With PBE+D3(BJ), we obtain for HgClI (P-4m2) a shear modulus (Hill average) of 2.52 GPa, a Young's modulus (Hill average) of 7.18 GPa, an elastic constant C11 of 33.49 GPa, an elastic constant C12 of 9.99 GPa and an elastic constant C13 of 14.35 GPa.
With PET-OMat-S (machine-learned potential), we obtain for cobalt monohydride (Fm-3m) a shear modulus (Hill average) of 119.8 GPa, a Young's modulus (Hill average) of 300.6 GPa, an elastic constant C11 of 365.5 GPa, an elastic constant C12 of 124.0 GPa, an elastic constant C44 of 119.1 GPa and a Poisson's ratio (Hill average) of 0.255.
With r2SCAN, we obtain for FH2La (P6/mmm) a shear modulus (Hill average) of 23.22 GPa, a Young's modulus (Hill average) of 61.46 GPa, an elastic constant C11 of 107.7 GPa, an elastic constant C12 of 27.78 GPa and an elastic constant C13 of 9.64 GPa.
With PET-MAD-S 1.6 (machine-learned potential), we obtain for BiCuF6Rb2 (P4/mmm) a shear modulus (Hill average) of 19.10 GPa, a Young's modulus (Hill average) of 49.75 GPa, an elastic constant C11 of 126.8 GPa, an elastic constant C12 of 29.36 GPa, an elastic constant C13 of 22.69 GPa and an elastic constant C33 of 38.38 GPa.
With MACE-MPA-0 (machine-learned potential), we obtain for BaHf2O6Pb (P4/mmm) a shear modulus (Hill average) of 90.05 GPa, a Young's modulus (Hill average) of 229.3 GPa, an elastic constant C11 of 308.9 GPa, an elastic constant C12 of 101.7 GPa, an elastic constant C13 of 96.04 GPa and an elastic constant C33 of 309.0 GPa.
With CHGNet 0.3.0 (machine-learned potential), we obtain for zinc-blende copper monochloride (started as R3m) a shear modulus (Hill average) of 5.39 GPa, a Young's modulus (Hill average) of 15.71 GPa, an energy relative to the wurtzite structure of -1.77 meV/atom, a Poisson's ratio (Hill average) of 0.458, a longitudinal speed of sound in a polycrystal of 4.076 km/s and a transverse speed of sound in a polycrystal of 1.136 km/s. When it is measured, the shear modulus is 8.9 GPa, the Young's modulus is 24.8 GPa, the Poisson's ratio is 0.396 (zincblende, Hill average from single-crystal stiffnesses, ultrasonic pulse), the longitudinal speed of sound is 3.512 km/s (zincblende, Hill average from single-crystal stiffnesses, ultrasonic pulse) and the transverse speed of sound is 1.456 km/s (zincblende, Hill average from single-crystal stiffnesses, ultrasonic pulse).
Calculations on O16Si3Sn9 (C222) with MACE-MPA-0 (machine-learned potential) yield a shear modulus (Hill average) of 24.26 GPa, a Young's modulus (Hill average) of 65.12 GPa, a Poisson's ratio (Hill average) of 0.342, a longitudinal speed of sound in a polycrystal of 4.248 km/s, a transverse speed of sound in a polycrystal of 2.080 km/s and an elastic Debye temperature of 282.7 K.
Calculations on Zn2AsBr (R3m) with LDA yield a shear modulus (Hill average) of 14.50 GPa, a Young's modulus (Hill average) of 39.16 GPa, an elastic constant C11 of 88.64 GPa, an elastic constant C12 of 53.98 GPa, an elastic constant C13 of 18.59 GPa and an elastic constant C33 of 56.91 GPa.
With PET-OMAD-S+D3(BJ) (machine-learned potential), we obtain for InGaSe2 (P-3m1) a shear modulus (Hill average) of 18.29 GPa, a Young's modulus (Hill average) of 46.84 GPa, an elastic constant C11 of 77.00 GPa, an elastic constant C12 of 28.31 GPa, an elastic constant C13 of 15.97 GPa and an elastic constant C33 of 54.06 GPa.
Calculations on Au4BrN (I-4m2) with PET-MAD-S 1.6 (machine-learned potential) yield a shear modulus (Hill average) of 8.40 GPa, a Young's modulus (Hill average) of 24.45 GPa, an elastic constant C11 of 97.86 GPa, an elastic constant C12 of 95.14 GPa, an elastic constant C13 of 79.75 GPa and an elastic constant C33 of 128.8 GPa.
With PET-OMat-S (machine-learned potential), we obtain for antifluorite dilithium sulfide (Fm-3m) a shear modulus (Hill average) of 32.71 GPa, a Young's modulus (Hill average) of 77.34 GPa, an elastic constant C11 of 84.32 GPa, an elastic constant C12 of 18.68 GPa and an elastic constant C44 of 32.64 GPa.
Calculations on ZnGaS2Cl (P2/m) with MACE-MPA-0 (machine-learned potential) yield a shear modulus (Hill average) of 15.73 GPa and a Young's modulus (Hill average) of 42.10 GPa.
Calculations on GeNi6Pt2Si3 (Pm) with SevenNet-l3i5 (machine-learned potential) (remark: doubtful: it relaxed to a cell whose proportions differ from the given one's by over 8%) yield a shear modulus (Hill average) of 34.47 GPa, a Young's modulus (Hill average) of 97.00 GPa, a Poisson's ratio (Hill average) of 0.407, a longitudinal speed of sound in a polycrystal of 4.690 km/s, a transverse speed of sound in a polycrystal of 1.857 km/s and an elastic Debye temperature of 270.3 K.
With PET-OMat-S+D3(BJ) (machine-learned potential), we obtain for alpha-aluminium trifluoride (R-3c) a shear modulus (Hill average) of 62.23 GPa, a Young's modulus (Hill average) of 122.0 GPa, an elastic constant C11 of 106.8 GPa, an elastic constant C12 of -43.39 GPa, an elastic constant C13 of 30.26 GPa and an elastic constant C33 of 170.8 GPa.
With PET-OMat-S+D3(BJ) (machine-learned potential), we obtain for InTaC2 (P63mc) a shear modulus (Hill average) of 44.06 GPa, a Young's modulus (Hill average) of 120.4 GPa, an elastic constant C11 of 240.7 GPa, an elastic constant C12 of 148.6 GPa, an elastic constant C13 of 91.30 GPa and an elastic constant C33 of 219.9 GPa.
Calculations on CdHgSTe (P3m1) with Stillinger-Weber (force field) yield a shear modulus (Hill average) of 20.66 GPa, a Young's modulus (Hill average) of 54.63 GPa, an elastic constant C11 of 78.81 GPa, an elastic constant C12 of 39.49 GPa, an elastic constant C13 of 34.37 GPa and an elastic constant C33 of 85.64 GPa.
With PBE, we obtain for defect chalcopyrite mercury selenogallate (I-4) a shear modulus (Hill average) of 18.33 GPa, a Young's modulus (Hill average) of 45.97 GPa, an elastic constant C11 of 46.16 GPa, an elastic constant C12 of 20.05 GPa and an elastic constant C13 of 25.28 GPa.
Calculations on GeIn2O6Zn (P-6m2) with MACE-MPA-0 (machine-learned potential) yield a shear modulus (Hill average) of 40.02 GPa, a Young's modulus (Hill average) of 107.4 GPa, an elastic constant C11 of 213.4 GPa, an elastic constant C12 of 140.6 GPa, an elastic constant C13 of 92.12 GPa and an elastic constant C33 of 96.81 GPa.
Calculations on TiSiO4 (I-4) with MACE-MPA-0+D3(BJ) (machine-learned potential) yield a shear modulus (Hill average) of 10.66 GPa, a Young's modulus (Hill average) of 25.71 GPa, an elastic constant C11 of 46.18 GPa, an elastic constant C12 of -17.41 GPa, an elastic constant C13 of 9.13 GPa and an elastic constant C33 of 45.01 GPa.
Calculations on C2NbSi (P3m1) with PET-OMat-S (machine-learned potential) yield a shear modulus (Hill average) of 59.07 GPa, a Young's modulus (Hill average) of 160.3 GPa, an elastic constant C11 of 312.6 GPa, an elastic constant C12 of 107.2 GPa, an elastic constant C13 of 119.3 GPa and an elastic constant C33 of 368.4 GPa.
Calculations on CdSSnTe (P4/mmm) with PET-OMat-S (machine-learned potential) yield a shear modulus (Hill average) of 23.10 GPa, a Young's modulus (Hill average) of 59.70 GPa, an elastic constant C11 of 68.94 GPa, an elastic constant C12 of 43.26 GPa, an elastic constant C13 of 21.32 GPa and an elastic constant C33 of 124.8 GPa.
With MACE-MPA-0 (machine-learned potential), we obtain for HfMo2O8Sn (P-4m2) a shear modulus (Hill average) of 78.57 GPa, a Young's modulus (Hill average) of 209.6 GPa, an elastic constant C11 of 389.5 GPa, an elastic constant C12 of 251.3 GPa, an elastic constant C13 of 89.00 GPa and an elastic constant C33 of 313.9 GPa.
With MACE-MPA-0 (machine-learned potential), we obtain for B6Mn2Ta (P6/mmm) a shear modulus (Hill average) of 170.8 GPa, a Young's modulus (Hill average) of 414.3 GPa, an elastic constant C11 of 594.4 GPa, an elastic constant C12 of 173.4 GPa, an elastic constant C13 of 135.6 GPa and an elastic constant C33 of 264.9 GPa.
Calculations on Ba2BiO6V (I4/m) with PET-OMat-S (machine-learned potential) yield a shear modulus (Hill average) of 43.34 GPa, a Young's modulus (Hill average) of 116.5 GPa, an elastic constant C11 of 189.7 GPa, an elastic constant C12 of 92.58 GPa, an elastic constant C13 of 84.28 GPa and an elastic constant C33 of 222.9 GPa.